## orthorhombic YHfNi2Al4 intermetallic in No. 38
r²SCAN results
lattice parameter a: 6.635 Å
b-axis length: 4.060 Å
cell length c: 9.708 Å

## Eu2MgZnAl6 in C222
HSE results
heat of formation: -0.28 eV/atom

## tetragonal La2Au4ZnGa3 intermetallic in No. 115, In_Ga defect (5-fold site), 1 in 12
r²SCAN results
substitution energy: 0.25 eV

## SnSi3 in Pmmn
MS-B86bl results
computed E_gap: 0.57 eV

## tetragonal yttrium manganese boride YMn2B2 in No. 139, (100) surface plane, 5.1 Å film
GGA-PBEsol results
average nearest-neighbor distance: 2.161 Å
distance between the top and bottom atomic planes of the slab: 3.461 Å
shortest interatomic contact: 1.880 Å

## In2Ga2Se5Te in Cm, sheet, 1 layer
r2SCAN+D3(BJ) results
average nearest-neighbor distance: 2.487 Å
thickness t measured between outermost atomic centres: 6.777 Å
lattice parameter a: 3.992 Å
b-axis length: 6.843 Å

## monoclinic manganese gold oxide MnAuO3 in No. 11, neutral V_O defect (next to 1 Au and 2 Mn), 30-atom cell
HSEsol results
remark: not the ground state
computed largest gap near E_F: 1.364 eV
computed occupied-unoccupied gap: 1.364 eV
total magnetization of the cell: 24 μ_B
largest local spin magnetic moment μ_spin: 3.516 μ_B

## hexagonal CaRbCO3F in No. 187, (11-20) surface plane, 5.1 Å film
GGA-PBEsol results
ionization energy: 5.57 eV